| crystal | symmetry | method | result |
|---|---|---|---|
| MgReF6 | R-3, rhombohedral | r²SCAN | Re-site μ_spin magnitude (incl. SOC) 1.46 μB; total spin mag. moment incl. SO coupling 2.94 μB per formula unit |
| Y2Ni3RuGe4 | P-4m2 | r²SCAN | volume per atom 16 Å3/atom |
| La8CoRh2Au | P2/m | r²SCAN | volume per atom 32 Å3/atom |
| CsUNbO6 | P21/c | r²SCAN | formation energy per atom -3.0 eV atom⁻¹ |